First-principles data

Calculations on Y5HfN6 (space group C2/m, No. 12) with r2SCAN yield a bulk modulus of 186 GPa. Calculations on Bi2MnPd3O8 (space group P-1, No. 2) with r²SCAN+U yield a bulk modulus of 111 GPa. Calculations on Ti3Rh2Au3 (space group P-62m, No. 189) with r2SCAN yield a bulk modulus of 174 GPa. Calculations on Ba8Bi5Se (space group I-4) with r²SCAN+rVV10 yield a bulk modulus of 28 GPa. With r²SCAN+rVV10, we obtain for LaCuTeSe (space group P21/c, No. 14) a bulk modulus of 62 GPa. Calculations on V4Mn3Ru (space group Pmmm, No. 47) with r2SCAN yield a bulk modulus of 112 GPa. With r2SCAN, we obtain for Sr2NiAuP2 (space group P-6m2, No. 187) a bulk modulus of 77 GPa. Calculations on La2MgPd3Ge4 (space group P-4m2, No. 115) with r2SCAN yield a bulk modulus of 101 GPa. Calculations on TmCo2Si2 (space group I4/mmm, No. 139) with r2SCAN yield a bulk modulus of 166 GPa. Calculations on Ti2TaP (space group Cmcm, No. 63) with r2SCAN yield a bulk modulus of 182 GPa. Calculations on Ba2SnSbO6 (space group Fm-3m, No. 225) with r2SCAN yield a bulk modulus of 147 GPa. With r2SCAN, we obtain for AcTiAsO2 (space group Cmcm, No. 63) a bulk modulus of 123 GPa.